Simulation summary

formula & case & functional & remark & O K-edge absorption intensity at the top of peak 1 of 3 (as a cross section) [Mb] & oxygen K-edge photoabsorption cross section at peak 2 of 3 [Mb] & σ_abs at the 3rd of 3 O K-edge peaks [Mb] \\
\hline
amorphous mixed oxide of indium, gallium and zinc in the atomic proportions 2:1:3 & O atom (neighbours Zn at 2.02 Å (which has 5 O), In at 2.10 Å (5 O), In at 2.23 Å (6 O)), defect-free, quenched sample 4, 1 eV broadening, energy scale calibrated to ZnO's measured peak & r2SCAN with a full core hole & not checked against measurements; a learned potential made the glass & 0.92 & 0.78 & 0.70 \\